GeH3Br [Cmc21, #36] by r2SCAN+D4 -> enthalpy of formation -0.1 eV atom⁻¹